DFT results

Al1 Ca2 O6 Pt1 in P2$_{1}$/c, #14 by r2SCAN meta-GGA => formation enthalpy -2.36 eV per atom